When tetragonal Sn2PdFeNb2 (space group I-42d) is calculated with DFT (r2SCAN), the modulus of rigidity (G) is 68.1 GPa, the Young's modulus of elasticity is 179 GPa, the ν is 0.31, the volumetric mass density is 8.64 g/cm3, the bulk modulus of elasticity is 160 GPa and the universal anisotropy is 0.04.
When monoclinic Zn3Ir2 (space group C2/m) is calculated with DFT (r2SCAN), the interband part of Im ε(ω) at a photon energy of 0.5 eV is 37, the interband part of Im ε(ω) at a photon energy of 0.75 eV is 41, the interband part of Im ε(ω) at a photon energy of 1 eV is 40, the interband part of Im ε(ω) at a photon energy of 1.25 eV is 35, the interband part of Im ε(ω) at a photon energy of 1.5 eV is 32 and the interband part of Im ε(ω) at a photon energy of 2 eV is 24.
When orthorhombic Pt2NiCuO6 (space group Cmmm) is calculated with r2SCAN+U, the formation energy per atom is -0.80 eV/atom.
We ran DFT (r2SCAN) on tetragonal Ga2Rh5NbY2 (space group P4/mbm) and found that its formation energy per atom is -0.80 eV/atom.